Compound & System & Theory & Remark & Result \\
\hline
hydroxylated rutile SnO2(110), with 4.7 terminal OH and 4.7 bridging OH per nm² & reaction OH* + EtOH → OEt* + H2O (surface group's replacement), 1.29 nm² cell & ωB97M-V//r2SCAN+rVV10 & not checked against measurements; sensitive to the slab's thickness & precursor-state adsorption energy before reaction (negative = bound) -0.68 eV; energy of the separated products relative to the separated reactants 0.03 eV; reaction energy at the most stable site found, from separated reactants to separated products -0.08 eV; energy of reaction from isolated reactants to adsorbed products, before any product desorbs -0.52 eV; desorption energy E_des (gaseous product) 0.55 eV \\
amorphous In-Ga-Zn oxide (In:Ga:Zn = 3:2:1) & O atom (bonded to 2 In and 2 Ga; 3.65 Å from the defect) at an O vacancy (charge +2; the missing O was bonded to 1 In and 2 Ga; nearest metals In at 2.2 Å, Ga at 2.4 Å, Ga at 3.2 Å, In at 3.7 Å and Ga at 3.8 Å) & HSE06 on r2SCAN geometries & such values missed their lab check; a learned potential made the glass & ¹⁷O quadrupolar coupling constant C_Q 2.96 MHz \\